Computed values

We ran GFN1-xTB (tight binding) on In4PAs3 [Pc] and found that its mean atomic volume is 27.7 Å³/atom.